When tetragonal Sr2AgAuBi2 (P-4m2) (uniaxial [100] strain of +1%) is calculated with PET-OMat-S (machine-learned potential), the mean atomic volume is 31 Å³ per atom.
When tetragonal Pb6SiGeO2 (P4/mmm) is calculated with DFT-HSE06, the computed Eg is 0.0 eV.